Computed values

Task: estimate the r2SCAN+rVV10 result for Cs₄HBrCl₂ (P2/m).
Answer: average Bader charge of Cs 0.83 e, average Bader charge of H -0.78 e, average Bader charge of Br -0.82 e and average Bader charge of Cl -0.86 e

Q: What does r²SCAN give for calcium titanium oxide (Ca₂Ti₃O₈) (C2/m)?
A: The effective mass of holes at 2° to the c-axis is 2.0 mₑ, the effective hole mass parallel to b is 2.7 mₑ and the hole effective mass at 2° from the normal to the bc plane is 2.7 mₑ.

Task: estimate the r2SCAN+U result for lithium cerium tin bromide (LiCeSn₂Br₈) (P2/m).
Answer: density-of-states mass of conduction electrons 22 mₑ, effective density of states in the conduction band at room temperature 2.6e+21 cm⁻³, splitting between the lowest CB and the next like-spin CB 0.00 eV, absolute energy difference between the majority- and minority-spin conduction band edges 0.81 eV, m_h* (DOS) 19 mₑ and valence band effective density of states N_v at room temperature 2.1e+21 cm⁻³

Task: estimate the r2SCAN+U result for CoTi₂O₂(PO₄)₂ (P2₁/c).
Answer: rigidity modulus 57.1 GPa, modulus of elasticity 145 GPa, lateral contraction ratio ν 0.27, volumetric mass density 3.60 g/cc, bulk modulus 96.7 GPa and universal anisotropy index A^U 0.73

Q: What does r²SCAN give for intermetallic La₂AgZn₄Al₃ (P4̄m2)?
A: The L* value is 80, the CIELAB a* is -1, the yellowness (b*) is 2 and the C*_ab is 2.

Task: estimate the r²SCAN result for silver tin phosphide (Ag₄SnP₁₀) (R3m).
Answer: reflectance at a wavelength of 450 nm 38 %, reflectance at a wavelength of 550 nm 40 %, reflectance at a wavelength of 633 nm 36 % and reflectance at a wavelength of 650 nm 36 %

Task: estimate the r²SCAN result for Ba3Pd4Zn7 (C2/m).
Answer: plasma frequency 3.31 eV, rms Fermi velocity ⟨v_F²⟩^(1/2) 4.78 ×10⁵ m/s, figure of merit ρ_0λ 23.1 ×10⁻¹⁶ Ω m², lowest plasma frequency ω_p 2.39 eV, maximum plasma energy ħω_p 4.04 eV and resistivity–mean free path product along the best axis 16.2 ×10⁻¹⁶ Ω m²

Q: What does r²SCAN give for copper platinum tungsten oxide (CuPtWO₆) (Pc)?
A: The C11 is 243 GPa, the C12 is 188 GPa, the C13 is 162 GPa, the C22 is 243 GPa, the C23 is 161 GPa and the C33 is 388 GPa.

Task: estimate the r²SCAN result for intermetallic Ti₂PtAgAl₂ (P6̄m2).
Answer: L* value 77, CIELAB a* 0.00, yellowness (b*) 7 and C*_ab 7

Q: What does r²SCAN give for GdNi2Ga3 (P6/mmm)?
A: The volume per atom is 15.5 A^3/atom.

Task: estimate the r²SCAN result for intermetallic Ti₄Ni₃Zn (R3̄m).
Answer: zinc electric field gradient (V_zz) -1.43 ×10²¹ V/m², asymmetry parameter of the electric field gradient at Zn 0.04, Zn quadrupolar coupling constant C_Q (absolute value) 4.23 MHz and highest zero-field quadrupole resonance frequency of the Zn nuclei 1.27 MHz

Q: What does r²SCAN give for intermetallic YCuZn (P6̄2m)?
A: The Y 4d PDOS at E_F (states/eV/Y atom) is 1.00, the Cu 3d PDOS at E_F (states/eV/Cu atom) is 0.085 and the Zn 3d PDOS at E_F (states/eV/Zn atom) is 0.009.